DFT results

Ru(0001) surface with a 1/4 ML p(2×2) oxygen adlayer in hcp hollow sites, C atom (bonded to 3 C and Ru; one of 2 alike) of intact adsorbed Ru(EtCp)2, adsorbed at a surface density of 0.99 × 10¹⁴ per cm² by r2SCAN ΔSCF on r2SCAN+rVV10 geometries (remark: not checked against measurements) -> initial-state part of the C 1s shift (relative to C bonded to 3 C and Ru in gaseous Ru(EtCp)2, after adding the adsorbate-free surface's work function) 1.40 eV